Computed values

[PET-OMAD-S (machine-learned potential)] ordered Si0.5Ge0.25Sn0.25 (space group Pmm2, No. 25), +4.5% biaxial (001) strain at constant perpendicular cell length: strain energy = 40.63 meV/atom, mean in-plane stress σ∥ (positive = tensile) = 5.506 GPa
[r2SCAN] RhSnTe (rhodium tin telluride) (space group P2_1/c, No. 14), P = 0.5 GPa: volume per atom = 22.5 Å³ per atom
[MN15-L] Mg3IrAu2 (space group P4/mmm): density of states N(E) averaged over approximately EF ± 0.2 eV = 0.261 states/eV per atom
[MACE-MPA-0 (machine-learned potential)] Ga7N3As4 (space group R3m, No. 160): second-order elastic constant C44 = 32.41 GPa, isotropic Poisson ratio (VRH) = 0.327, calculated Vickers hardness (empirical relation) = 4.718 GPa, longitudinal sound speed in the polycrystalline material = 4.743 km/s, polycrystalline shear wave velocity = 2.407 km/s, θD from elastic constants = 305.1 K
[HSE06] MgRuIn intermetallic (space group Amm2, No. 38), (001) plane strained biaxially by -1.2%: calculated electronic band gap = 0.00 eV
[HSEsol] La2NiSb (lanthanum nickel antimonide) (space group Pnma, No. 62), -2% axial strain in the [001] direction: volume per atom = 26.5 Å³ per atom
[HLE17] NaYbF3 (sodium ytterbium fluoride) (space group Pm-3m, No. 221) (remark: 4f levels left out): calculated electronic band gap = 7.23 eV
[SOGGA] Cu3PTe4 (space group I-42m, No. 121): volume per atom = 24.7 Å³ per atom